We ran r²SCAN on BiRh₂Mg (Fm-3m) and found that its magnetic moment per atom is 0.2 μ_B/atom.
When Sn-119 Mossbauer data on SnCa₂ (P6₃/mmc) is calculated with r²SCAN, the Sn isomer shift δ (vs. CaSnO₃ or SnO₂) is 1.81 mm/s, the quadrupolar splitting for Sn is -0.31 mm/s, the EFG V_zz (Sn) is 3.79 ×10²¹ V/m² and the asymmetry parameter of the electric field gradient at Sn is 0.00.
We ran r²SCAN on Ni₄Sc₃Ge₂Si₂ (Immm) and found that its modulus of rigidity is 96.1 GPa, its Young's modulus of elasticity is 236 GPa, its Poisson's ratio ν is 0.23, its calculated density is 5.97 g/cm3, its hydrostatic bulk modulus is 145 GPa and its elastic anisotropy index Aᵁ is 0.05.
When IrV₂N (R3m) is calculated with r²SCAN, the ratio of absorption cross-section to particle volume for a small sphere suspended in water at wavelengths of 400 to 700 nm is 8.1 μm²/μm³ and the ratio of absorption cross-section to particle volume for a small sphere suspended in water at wavelengths of 700 to 1350 nm is 3.3 μm²/μm³.
We ran GW (G₀W₀@r2SCAN) on chalcopyrite GaInAs₂ and found that its calculated band gap is 0.9 eV. As measured, Ga0.5In0.5As (alloy, F-43m) has a band gap of 0.72 eV (polycrystal, 300 K, direct, n = 5e16 to 2.5e18 cm-3, photoconductivity).
When HgCuRb₂Cl₆ (I4/mmm) is calculated with r2SCAN+U+rVV10, the convex hull distance ΔE_hull is 10 meV/atom, the calculated density is 4.02 g/cm3 and the ΔH_f (incl. SOC) is -1.384 eV/atom.
We ran r2SCAN+rVV10 shifted to the HSE06 gap on C₂₂H₃₂CdN₁₂O₁₀ (P-1) and found that its refractive index in the long-wavelength limit is 1.75, its electronic dielectric constant is 3.06, its RI at 589 nm is 1.79, its long-wavelength refractive-index anisotropy is 0.409, its double refraction for 589 nm light is 0.464 and its Abbe number V_d is 22.
We ran r²SCAN on Pt₂Zr₂Hf₃ (C2/m) and found that its R at λ = 450 nm is 52 %, its R at λ = 550 nm is 54 %, its R at λ = 633 nm is 56 % and its R at λ = 650 nm is 56 %.
When SnNi₄Sc (F-43m) is calculated with r²SCAN, the tin 5p occupation number per atom is 3.1 and the tin 5p band centre (filled states only, Fermi level at zero) is -4.24 eV.
When YGdO₂ (P6₃/mmc) is calculated with r²SCAN, the C11 is 168 GPa, the C12 is 59.8 GPa, the C13 is 72.5 GPa, the C33 is 259 GPa and the C44 is 42.6 GPa.
When PuTl₃Rb₂O₆ (C2/m) is calculated with HSE06, the calculated band gap is 2.1 eV.
We ran r²SCAN on AlIr₂Sc₄ (R-3m) and found that its R at λ = 450 nm is 38 %, its R at λ = 550 nm is 44 %, its R at λ = 633 nm is 42 % and its R at λ = 650 nm is 43 %.
When AmYbSr₂O₆ (P2₁/c) is calculated with r²SCAN, the avg. Bader vol. (Sr) is 16.8 Å^3, the avg. Bader vol. (Yb) is 12.0 Å^3, the avg. Bader vol. (Am) is 14.3 Å^3 and the avg. Bader vol. (O) is 14.7 Å^3.
We ran r²SCAN on TaCaSbO₆ (P-31c) and found that its EFG V_zz (Ca) is -0.08 ×10²¹ V/m², its asymmetry parameter of the electric field gradient at Ca is 0.00, its Ca quadrupolar coupling constant C_Q (absolute value) is 0.079 MHz, its Ca NQR frequency ν_NQR (highest line) is 0.017 MHz, its EFG V_zz (Ta) is 15.3 ×10²¹ V/m² and its asymmetry parameter of the electric field gradient at Ta is 0.00.
We ran r²SCAN on the 99Ru Mössbauer spectrum of YRuSb (Pnma) and found that its Ru isomer shift δ (vs. Ru metal) is -0.58 mm/s, its signed quadrupole coupling constant (QCC) of Ru is 0.57 mm/s, its EFG V_zz (Ru) is 7.37 ×10²¹ V/m² and its asymmetry parameter of the electric field gradient at Ru is 0.84.
When Ba2AuSi2 (C2/m) is calculated with r²SCAN, the barium 5p occupation number per atom is 6.0, the barium 5p band centre (filled states only, Fermi level at zero) is -13.79 eV, the gold 5d occupation number per atom is 9.7, the gold 5d band centre (filled states only, Fermi level at zero) is -4.84 eV, the silicon 3p occupation number per atom is 3.6 and the silicon 3p band centre (filled states only, Fermi level at zero) is -2.17 eV.
When CrBr₂·2H₂O (C2/m) is calculated with r2SCAN+U+rVV10, the EFG V_zz (Cr) is 4.80 ×10²¹ V/m², the asymmetry parameter of the electric field gradient at Cr is 0.58, the Cr quadrupolar coupling constant C_Q (absolute value) is 17.4 MHz, the Cr NQR frequency ν_NQR (highest line) is 9.18 MHz, the EFG V_zz (O) is -16.3 ×10²¹ V/m² and the asymmetry parameter of the electric field gradient at O is 0.55.
We ran r2SCAN+rVV10 on AuCs₃HCl (P2₁/m) and found that its average volume per atom is 40 A^3/atom.
We ran r2SCAN+rVV10 on Sb-121 Mossbauer data on ScRb₃Sb₂Se₆ (C2/m) and found that its Sb isomer shift δ (vs. InSb) is -8.22 mm/s, its signed quadrupole coupling constant (QCC) of Sb is 0.41 mm/s, its EFG V_zz (Sb) is -0.94 ×10²¹ V/m² and its asymmetry parameter of the electric field gradient at Sb is 0.04.
When GaZnZr (P-6m2) is calculated with r²SCAN, the Im ε_inter at ħω = 3 eV is 15 and the Im ε_inter at ħω = 5 eV is 13.
We ran r²SCAN on ZrHf₃P₄ (P3m1) and found that its B_0 is 150 GPa.
We ran r2SCAN+rVV10 on Ba4LaS5 (I4/m) and found that its resistivity–mean free path product along the worst axis is 47.1 ×10⁻¹⁶ Ω m².
We ran r2SCAN+rVV10 on HgLiNaTe₂ (C2/m) and found that its DOS effective mass m_d* of the conduction band is 0.25 mₑ, its conduction-band effective DOS at 300 K is 3.2e+18 per cm³, its spacing of the two lowest CBs is 0.86 eV, its m_h* is 0.44 mₑ, its DOS effective mass m*_DOS (holes) is 0.81 mₑ and its valence-band effective DOS at 300 K is 1.8e+19 per cm³.
When Ag₃CrP₂O₈ (C2/m) is calculated with r2SCAN+U shifted to the HSE06 gap, the refractive index at 589 nm for light polarized nearly perpendicular to the ab plane is 1.96, the refractive index n at 10° from [100] (λ = 589 nm) is 1.98 and the RI (λ = 589 nm, close to the ac-plane normal) is 1.99.